Simulation summary

rVV10 gives carbon disulfide (P42/mnm) ((001) biaxial strain, ε = +1.5%) a total energy per atom referenced to zero strain of 0.161 meV per atom and a ⟨σ_∥⟩ (tension positive) of 0.105 GPa.
r²SCAN+rVV10 gives Au3V (Pm-3m) (in the unit cell of VPt3) a N(E) within ~0.2 eV of E_F of 0.659 states/eV per atom, an average v_F of 3.296 10⁵ m/s, a DOS spin polarization near E_F of 31.88 % and a largest atomic spin magnetic moment of 2.636 μB.
HSE06+D3 predicts that NbNO2F6 (C2/m) (at 1 GPa) has a volume per atom of 13.5 Å3/atom.
PBEsol predicts that IrTaGe (P-43m) has a N(E) within ~0.4 eV of E_F of 0.441 states/eV per atom, a Hill shear modulus of 56.12 GPa, a VRH Young's modulus of 152.0 GPa, a highest Γ-point phonon frequency of the simulation cell of 231.7 cm^-1, a total-energy difference E − E(ordered F-43m) of 293.4 meV per atom and a Voigt-Reuss-Hill Poisson ratio ν_VRH of 0.354.